First-principles data

AgAuReCl6 (space group R3); rev-vdW-DF2; a-axis lattice constant 6.467 Å; length of lattice vector c 17.05 Å; mass density 5.676 g/cm3; ⟨d_NN⟩ 2.401 Å